Simulation summary

Co2NiZn8 in Immm / r2SCAN meta-GGA / plasma frequency: 4.10 eV / rms Fermi velocity: 5.89 ×10⁵ m/s / resistivity times mean free path: 18.2 ×10⁻¹⁶ Ω m² / lowest plasma frequency: 2.71 eV / highest plasma frequency: 5.24 eV / resistivity times mean free path along best axis: 12.0 ×10⁻¹⁶ Ω m²
LiTlZn₂O₄ in I4̄2m / r2SCAN shifted to the HSE06 gap / refractive index at 589 nm (across c): 2.44 / refractive index at 589 nm (along c): 2.45
AgAu in Pmmn / HSE06 hybrid DFT / theoretical band gap: 0.0 eV
Ba₂PaO₄ in Pbam / r2SCAN meta-GGA / net moment: 0.1 μB per atom
Nb₄SnB₂As in P6̄m2 / r2SCAN meta-GGA / mean interband ε2 from 800 to 2500 nm: 28
La3MoC3 in Cmcm / r2SCAN meta-GGA / resistivity times mean free path along worst axis: 105 ×10⁻¹⁶ Ω m²
YPTeSe₃ in P1̄ / HSE06 hybrid DFT / theoretical band gap: 1.2 eV
CsMnPuS₃ in Cmcm / r2SCAN+rVV10 / quadrupole coupling size (Mn): 35.6 MHz / highest NQR line (Mn): 10.3 MHz